When Ti3Ta5C4 [P3m1] is calculated with PET-MAD-S 1.6 (machine-learned potential), the formation energy from the elements is -0.7 eV per atom.
When monoclinic Y₂Sc₅N₇ [#12] is calculated with MACE-MPA-0 (machine-learned potential), the formation energy from the elements is -1.9 eV per atom.
When orthorhombic NbScLa₂O₇ [#40] is calculated with MACE-MPA-0 (machine-learned potential), the formation energy from the elements is -3.4 eV per atom.
We ran SevenNet-0 (machine-learned potential) on PbHfO3 [I4/m] and found that its formation energy from the elements is -2.6 eV per atom.
When monoclinic Ru₃Mo₃P₂ [#6] is calculated with r2SCAN (remark: doubtful: it includes the strain energy of another functional's geometry), the formation energy from the elements is -0.1 eV per atom.
We ran PET-MAD-S 1.6 (machine-learned potential) on trigonal Ge₇Si₉ [#156] and found that its formation energy from the elements is 0.0 eV per atom.
When rhombohedral Mn₂Sr₃O₈ [#166] is calculated with r2SCAN, the formation energy from the elements is -2.6 eV per atom.
When orthorhombic Ti₃TaSi₄ [#47] is calculated with PBEsol, the formation energy from the elements is -0.5 eV per atom.
When tetragonal Ag₃Ni₃Sb₂ [#99] is calculated with MACE-MPA-0 (machine-learned potential), the formation energy from the elements is 0.0 eV per atom.
When InGaSeTe [P-6m2] is calculated with PBE+D3(BJ), the formation energy from the elements is -0.4 eV per atom.
We ran r2SCAN on monoclinic Hf₂ThO₆ [#12] (remark: doubtful: two programs disagree under PBEsol) and found that its formation energy from the elements is -3.9 eV per atom.
We ran PBE+D3(BJ) on monoclinic Al₂Ga₃InN₆ [#8] (remark: doubtful: it includes the strain energy of another functional's geometry) and found that its formation energy from the elements is -0.8 eV per atom.
We ran SevenNet-0 (machine-learned potential) on orthorhombic PbSiO₄ [#20] and found that its formation energy from the elements is -1.7 eV per atom.
We ran optB88-vdW on monoclinic NiPdSi₂ [#11] (remark: doubtful: it includes the strain energy of another functional's geometry) and found that its formation energy from the elements is -0.4 eV per atom.
We ran PBE+D3(BJ) on PtS2 [P-3m1] and found that its formation energy from the elements is -0.5 eV per atom. Measurements on it find a formation enthalpy of -26 kcal/mol (298 K).
When orthorhombic NiZrSi₂ [#31] is calculated with MACE-MPA-0 (machine-learned potential), the formation energy from the elements is -0.6 eV per atom.